First-principles data

Task: estimate the r²SCAN result for the 48 In atoms in a-In-Ga-O (cation ratio In:Ga = 2:1) (defect-free, quenched sample 8) (remark: not checked against measurements; a learned potential made the glass).
Answer: initial-state In 1s core-level shift (CLS) from the mean binding energy of all In sites, averaged over the 14 with 5 O nearest neighbours 0.01 eV, initial-state In 1s core-level shift (CLS) from the mean binding energy of all In sites, averaged over the 30 with 6 O nearest neighbours 0.00 eV and initial-state In 1s core-level shift (CLS) from the mean binding energy of all In sites, averaged over the 4 with 7 O nearest neighbours -0.03 eV

Q: What does RPBE give for Pt segregated at the Σ5 (210)[001] symmetric tilt grain boundary in fcc Ir (one solute atom per 0.83 nm²) (remark: the same calculation in r2SCAN missed its lab check)?
A: The segregation energy at the most stable site, relative to a substitutional site in bulk Ir (negative = favorable segregation) is -0.48 eV.

Q: What does HSE give for Fe_i in α-aluminium oxide (net spin 1 μB at charge -1 and 2 μB at charge -2) (remark: one charge is never the lowest (negative U); the spin is unsure; a lower electronic state was found; such energies were too low in their lab check)?
A: The vertical defect-to-conduction-band transition energy, initial charge -2 is 2.73 eV and the vertical emission energy for radiative capture of a hole by the defect in charge state -2 is 5.38 eV.

Task: estimate the r²SCAN result for an O atom (bonded to 2 In and 2 Zn; 3.04 Å from the defect) at an O vacancy holding one H (charge -1; as H on metal; the missing O was bonded to 2 In and 2 Zn; nearest metals Zn at 1.8 Å, Zn at 2.0 Å, In at 2.1 Å, In at 2.6 Å and Zn at 3.8 Å) in amorphous InGaZnO4 (remark: such values missed their lab check; a learned potential made the glass; it may ionize in a larger cell; metals trap two of the electrons, and in HSE06 such forms are almost never as stable as charge +1).
Answer: ¹⁷O quadrupolar coupling constant C_Q -3.22 MHz and η_Q 0.18

Q: What does r²SCAN+rVV10 give for a lone Fe ad-atom on Rh(111) (unreacted with the surface) (remark: this method missed its lab check; the slab's magnetism may be an artefact)?
A: The binding energy relative to the free atom (positive = bound) is 4.27 eV.

Q: What does ωB97M-V/C-PCM//B3LYP-D4 give for the aqueous cleavage of the Si-O bond of Si(OH)2-O in the ring Si(OH)2O(SiH2O)2 (a cluster model of strained SiO2) by F⁻ with NH4⁺ (3 further explicit waters, etchant at 1 mol/L, its parts already together, associative path) (remark: this method missed its lab check; the change with temperature is unreliable)?
A: The log10 of the pseudo-first-order Eyring rate constant per bond in s⁻¹ at 80 °C and 1 mol/L preassociated etchant is 5.1.

Q: What does rev-vdW-DF2 give for a supported Co cluster (4 atoms) on clean TiO2(110) in the rutile structure (unreacted with the surface) (remark: the same calculation in r2SCAN+rVV10 missed its lab check; another search's cluster is lower in this method; depends on the slab's thickness)?
A: The energy difference between heaped or upright and flat-lying structures (former minus latter) is -0.20 eV.

Q: What does collision-limit rate theory on PBE0-D3(BJ)//ωB97X-D3(BJ) give for the gas-phase protolysis Rh(acac)(cod) + (CH3)3CNH2 → Rh((CH3)3CNH)(cod) + Hacac (Hacac: acetylacetone (enol), acac: acetylacetonate, cod: 1,5-cyclooctadiene) (remark: the same calculation in ωB97M-V missed its lab check on rates; no saddle was found, and the real rate may be far lower)?
A: The log10 k_∞ at 100 °C (upper limit, k_∞ in cm³ molecule⁻¹ s⁻¹) is -29.0, the log10 k_∞ at 200 °C (upper limit, k_∞ in cm³ molecule⁻¹ s⁻¹) is -24.7, the log10 k_∞ at 300 °C (upper limit, k_∞ in cm³ molecule⁻¹ s⁻¹) is -21.9 and the log10 k_∞ at 400 °C (upper limit, k_∞ in cm³ molecule⁻¹ s⁻¹) is -20.0.

Task: estimate the RPBE-D3//r²SCAN+rVV10 result for C2H4/β-Ga2O3(010) (clean surface) (coverage 0.73 per nm², intact) (remark: the surface is metastable, as it has a lower form; a bond of the surface opens).
Answer: adsorbate binding energy E_b (more negative = stronger binding) -1.84 eV

Q: What does HSE give for a Ga vacancy near the Al2SiO5/GaN(0001) interface (6.1 Å into the GaN from interface 1, the Ga face, (0001), of GaN against Al2SiO5, at a site bonded to 4 N) (remark: one site in one model; this method missed its lab check)?
A: The A_iso(14N) of the atom with the highest spin population, q = 0 is 12.8 MHz.

Task: estimate the transition-state theory on r²SCAN on r²SCAN+rVV10 geometries result for one Kr atom in a-Al3O3N (remark: not checked against measurements; a learned potential made the glass; uncertain by an order of magnitude or more; a real film may be far more permeable; in some cells a lower path may be missing, or what the saddle joins is unconfirmed, or the top is approximate, as no saddle converged, or the gas only turns or shifts at the saddle, or one of the path's saddles is unconfirmed, so the barrier may be too low).
Answer: log10 of the permeability coefficient in mol/(m·s·Pa) at infinite dilution and 25 °C, median over 5 simulation cells -133.8, log10 of the permeability coefficient in mol/(m·s·Pa) at infinite dilution and 200 °C, median over 5 simulation cells -89.8 and log10 of the permeability coefficient in mol/(m·s·Pa) at infinite dilution and 400 °C, median over 5 simulation cells -67.4

Q: What does r²SCAN give for Al on Ge's site next to Sb on Ge's site in rutile GeO2 [P42/mnm] (charge 0)?
A: The Ge Bader charge (one atom, 4.2 Å from the defect center) is 2.59 e and the Ge Bader charge (one atom, 4.4 Å from the defect center) is 2.59 e.